1. AuSn$_{2}$P (space group R3m): r²SCAN energy of formation 0.0 eV/atom